| Formula | Space group | Case | Theory | Remark | Result | measured |
|---|---|---|---|---|---|---|
| La2HfO5 | Pnma | O vacancy | r2SCAN, against HSE06's band edges | - | defect's acceptor level, above the valence-band top 4.76 eV | - |
| Ni6IrZn3Ga2 | P-3m1, No. 164 | - | DFT (r2SCAN) | the magnetic order is undecided | net moment 0.2 μB/atom | - |
| Zr2(CN2)N2 | P63/mmc | - | DFT (r2SCAN) | - | net moment 0.0 μB/atom | - |
| SrBiAlTiO6 | R3, No. 146 | - | DFT (r2SCAN) | - | energy of formation -2.8 eV/atom | - |
| TaNiAs | Pnma | - | DFT (r2SCAN) | - | volume 14 Å³/atom | - |
| Sc3Cu2ZnN | Fd-3m, No. 227 | He(i) center | DFT (r2SCAN) | - | binding energy of one added He atom -1.69 eV; volume that one added He atom takes up 1.5 Å³; change of the cell's net moment with one He atom added 0.00 μB | - |
| chalcopyrite-type LiPN2 | - | H(i) center | DFT (r2SCAN) | in a cell of 24 atoms | binding energy of one added H atom -3.18 eV; volume that one added H atom takes up 3.5 Å³ | - |
| Cs2SnWN4 | Imm2 | (110) surface | r2SCAN+rVV10 | - | surface energy 0.2 J/m2 | - |
| NaBaTeF | P4/nmm, No. 129 | - | DFT (r2SCAN) | - | volume 28 Å³/atom | - |
| Li2ZnSe2(010) surface | Pmm2, No. 25 | - | r2SCAN+rVV10 | may be polar | surface energy 0.5 J/m2 | - |
| MoSi | P4/nmm, No. 129 | - | DFT (r2SCAN) | - | volume 14 Å³/atom | - |
| CuAlI4 | I-4, No. 82 | - | hybrid DFT (HSE06) | - | energy of formation -0.7 eV/atom | - |
| Ta5Al2C4N4 | P-3m1, No. 164 | - | DFT (r2SCAN) | - | density 10.81 g/cm³; energy above competing phases 173 meV/atom; cohesive energy 7.31 eV/atom; states at Fermi level 0.20 per eV per atom | - |
| AgMg8Cd7Te16(100) surface | Pm, No. 6 | - | RPBE | on the first side of (100), O next to Mg, H to Te | barrier to splitting gaseous H2O in RPBE 0.90 eV; barrier to splitting adsorbed H2O in RPBE 1.15 eV; transition-state energy for splitting H2O in RPBE 0.90 eV; energy of H2O's fragments side by side in RPBE 0.15 eV | - |
| Ti3NbN4 | Pm-3m | - | DFT (r2SCAN) | - | calculated band gap 0.0 eV | - |
| CuV2O6 | C2/c | - | hybrid DFT (HSE06) | - | volume 13 Å³/atom | - |
| Mg3B2N4 | Ccce, No. 68 | Li(Mg) center | the study of a defect (r2SCAN, against HSE06's band edges, with one trapped carrier's self-interaction removed) | - | dopant's formation energy in mid-gap 1.62 eV | - |
| PbMn13SeS13 | R3, No. 146 | - | hybrid DFT (HSE06) | - | calculated band gap 2.7 eV | - |
| SrCdO2 | R-3m | - | hybrid DFT (HSE06) | - | energy of formation -1.8 eV/atom | - |
| Lu2O2Te | Pnma, No. 62 | - | DFT (r2SCAN) | - | energy above competing phases -91 meV/atom | - |
| Rh2O3(II)-type diindium trioxide | - | - | r2SCAN+rVV10 | - | shear modulus 76 GPa; Young's modulus 201 GPa | In2O3 (phase not stated): Young's modulus 160.03 GPa (film, 298 K, crystallised by plasma bombardment at -800 V bias, on glass, 30 nm indentation depth, nanoindentation) |
| Cs2Ni5Al2V2O14 | P-1, No. 2 | - | r2SCAN+U+rVV10 | - | calculated least direct gap 2.90 eV | - |
| ordered Ni2Ge0.5Si0.5(210) surface | P21/m, No. 11 | spin-restricted | DFT (r2SCAN) | - | work function 5.0 eV | - |
| Zn2PbSi6As8 | P4332, No. 212 | - | DFT (r2SCAN) | - | calculated band gap 0.8 eV | - |
| TmNb3MoS8 | Cmcm, No. 63 | - | DFT (r2SCAN) | - | volume 20 Å³/atom | - |
| Y2ZnSe4 | Pnma, No. 62 | - | hybrid DFT (HSE06) | - | calculated least direct gap 2.75 eV; calculated band gap with spin-orbit coupling 2.61 eV | - |
| BaPtSe2 | Cmcm, No. 63 | - | r2SCAN+rVV10 | - | energy of formation -1.3 eV/atom | - |
| NaSiO(OH)3 | R-3, No. 148 | - | r2SCAN+rVV10 | - | net moment 0.0 μB/atom | - |
| VNi5Ge3(10-10) surface | P63/mcm, No. 193 | - | DFT (r2SCAN) | - | surface energy 1.5 J/m2 | - |
| Pb3UO6 | C2/c | - | DFT (r2SCAN) | - | energy of formation -2.1 eV/atom | - |
| Ba2Ta4Nb3O8S2 | I4/mmm, No. 139 | - | DFT (r2SCAN) | - | net moment 0.0 μB/atom | - |
| Cs2HgSnTe4 | I-42m, No. 121 | - | r2SCAN+rVV10 | - | net moment 0.0 μB/atom | - |